Calculated properties

amorphous HfO2 with 6.7 OH per 100 Å² of surface, reaction [C8H17O3P]H* + Hf(NMe2)4 → [C8H17O3P]Hf(NMe2)3* + HNMe2 (Hf(NMe2)4 = tetrakis(dimethylamido)hafnium) at a full inhibitor layer of octylphosphonic acid (bound by OctPO3H2 + OH* → PC8H17O3* + H* + H2O; 5.0 per nm²), less one molecule per cell,, A = 1.19 nm², P = 10 Pa
functional: transition-state theory on rev-vdW-DF2//r2SCAN+rVV10
remark: not checked against measurements; from a constrained structure, not a true saddle; one patch of a glass that a learned potential made; the reference layer relaxed to a lower form; with estimated vibrations
log10[k(250 °C)/s⁻¹] for the adsorbed precursor state reacting: -39.8